Computed values

transition-state theory on r²SCAN+rVV10 predicts that one Ne atom in methyl-terminated OSG (SiCOH) with Me/Si ≈ 0.67 (Si27C18O45H54 cell) (at the bottleneck of one simulation cell, centered 2.07 Å from the nearest atom of the unperturbed glass, shortest guest–host contact Ne···H 2.48 Å) (remark: not checked against measurements; the glass is a bond-switching model; uncertain by an order of magnitude or more; a real film may be far more permeable) has a log10 permeability coefficient (mol m⁻¹ s⁻¹ Pa⁻¹) for that cell at 25 °C, dilute gas of -12.5, a log10 permeability coefficient (mol m⁻¹ s⁻¹ Pa⁻¹) for that cell at 200 °C, dilute gas of -12.7 and a log10 permeability coefficient (mol m⁻¹ s⁻¹ Pa⁻¹) for that cell at 400 °C, dilute gas of -12.7. transition-state theory on r²SCAN on r²SCAN+rVV10 geometries gives one NH3 molecule in Si40O40N18C10H14 model of amorphous SiOCN with 11 at.% hydrogen (remark: not checked against measurements; the glass is a bond-switching model; may hold only below about 10^1 Pa; uncertain by an order of magnitude or more; a real film may be far more permeable) a log10 permeability in mol/(m s Pa) at 25 °C (dilute-gas limit, median of 5 cells) of -28.5. transition-state theory on r²SCAN+rVV10 gives one NH3 molecule in amorphous fluorinated silicon oxide (SiOF) with 7 at.% fluorine (simulation cell Si36F8O68) (at the bottleneck of one cell, in a ring of 10 Si and 10 O atoms, centered 1.72 Å from the nearest atom of the unperturbed glass, shortest contact N–Si 2.00 Å) (remark: not checked against measurements; the glass is a bond-switching model; may hold only below about 10^5 Pa; uncertain by an order of magnitude or more; a real film may be far more permeable) a log10 permeability coefficient (mol m⁻¹ s⁻¹ Pa⁻¹) for that cell at 25 °C, dilute gas of -21.6. transition-state theory on r²SCAN+rVV10 predicts that one Kr atom in hydrogen-free silicon oxycarbide glass with 9 atomic percent carbon (simulated as Si42C10O64) (remark: not checked against measurements; the glass is a bond-switching model; may hold only below about 10^4 Pa; uncertain by an order of magnitude or more; a real film may be far more permeable) has a log10 permeability in mol/(m s Pa) at 25 °C (dilute-gas limit, median of 5 cells) of -37.7. transition-state theory on r²SCAN+rVV10 predicts that one HF molecule in borophosphosilicate glass with three B and two P to 14 Si (modelled as Si28B6P4O75) (at one cell's bottleneck, in a ring of 8 Si, 2 B and 10 O atoms, centred 2.28 Å from the nearest atom of the undisturbed glass, closest contact H to O 1.49 Å) (remark: not checked against measurements; the glass is a bond-switching model; for the intact gas, which may also react with the glass; uncertain by an order of magnitude or more; a real film may be far more permeable) has a log10 permeability coefficient (mol m⁻¹ s⁻¹ Pa⁻¹) for that cell at 200 °C, dilute gas of -17.6, a log10 permeability coefficient (mol m⁻¹ s⁻¹ Pa⁻¹) for that cell at 400 °C, dilute gas of -16.9 and a log10 permeability coefficient (mol m⁻¹ s⁻¹ Pa⁻¹) for that cell at 900 °C, dilute gas of -16.2. transition-state theory on r²SCAN on r²SCAN+rVV10 geometries gives one Kr atom in Si32P4O74 supercell representing PSG with Si/P = 8 (remark: not checked against measurements; the glass is a bond-switching model; uncertain by an order of magnitude or more; a real film may be far more permeable; in some cells the gas only turns or shifts at the saddle, or counted from a lower form of the glass) a log10 permeability in mol/(m s Pa) at 25 °C (dilute-gas limit, median of 5 cells) of -45.4, a log10 permeability in mol/(m s Pa) at 200 °C (dilute-gas limit, median of 5 cells) of -33.9, a log10 permeability in mol/(m s Pa) at 400 °C (dilute-gas limit, median of 5 cells) of -28.1 and a log10 permeability in mol/(m s Pa) at 900 °C (dilute-gas limit, median of 5 cells) of -22.2. transition-state theory on r²SCAN+rVV10 predicts that one NH3 molecule in hydrogenated amorphous silicon nitride (a-SiN:H, 20 at.% H, Si44N62H26 supercell) (at the limiting constriction of one model cell, a ring with 7 Si and 7 N, centered 1.45 Å from the closest atom of the gas-free glass, tightest contact H–H at 1.67 Å) (remark: not checked against measurements; the glass is a bond-switching model; bonds of the glass change; may hold only below about 10^0 Pa; for the intact gas, which may also react with the glass; a lower path may be missing; uncertain by an order of magnitude or more; a real film may be far more permeable) has a log10 permeability coefficient (mol m⁻¹ s⁻¹ Pa⁻¹) for that cell at 25 °C, dilute gas of -61.6. transition-state theory on r²SCAN on r²SCAN+rVV10 geometries gives one H2O molecule in organosilicate glass (SiCOH) with 25% of the bridging O atoms replaced by CH2 (Si32C16O48H32 supercell) (remark: not checked against measurements; the glass is a bond-switching model; uncertain by an order of magnitude or more; a real film may be far more permeable) a log10 permeability in mol/(m s Pa) at 200 °C (dilute-gas limit, median of 5 cells) of -17.6 and a log10 permeability in mol/(m s Pa) at 400 °C (dilute-gas limit, median of 5 cells) of -16.7. transition-state theory on rev-vdW-DF2 on r²SCAN+rVV10 geometries gives one NH3 molecule in amorphous SiO2 (low density) (remark: not checked against measurements; the glass is a bond-switching model; uncertain by an order of magnitude or more; a real film may be far more permeable; in some cells the top is approximate, as no saddle converged, or what the saddle joins is unconfirmed, or a lower path may be missing, or one of the path's saddles is unconfirmed, so the barrier may be too low) a log10 permeability in mol/(m s Pa) at 200 °C (dilute-gas limit, median of 5 cells) of -14.5, a log10 permeability in mol/(m s Pa) at 400 °C (dilute-gas limit, median of 5 cells) of -14.4 and a log10 permeability in mol/(m s Pa) at 900 °C (dilute-gas limit, median of 5 cells) of -14.2. transition-state theory on r²SCAN+rVV10 gives one He atom in hydrogenated a-C containing 36 atom % H (C96H54 supercell) (at the bottleneck of one simulation cell, centered 1.68 Å from the nearest atom of the unperturbed glass, shortest guest–host contact He···H 1.77 Å) (remark: not checked against measurements; the glass is a bond-switching model; uncertain by an order of magnitude or more; a real film may be far more permeable) a log10 permeability coefficient (mol m⁻¹ s⁻¹ Pa⁻¹) for that cell at 25 °C, dilute gas of -21.6, a log10 permeability coefficient (mol m⁻¹ s⁻¹ Pa⁻¹) for that cell at 200 °C, dilute gas of -18.5 and a log10 permeability coefficient (mol m⁻¹ s⁻¹ Pa⁻¹) for that cell at 400 °C, dilute gas of -17.0.